First-principles data

We ran optB88-vdW on RuCp2 adsorbed on bare C54-TiSi2(001) (0.64 intact molecules per nm²) (remark: partly dissociated, with a bond stretched by over 18%; the thin slab distorts; the surface is metastable, as it has a lower form) and found that its shortest bond from adsorbate Ru to surface Ti is 2.84 Å.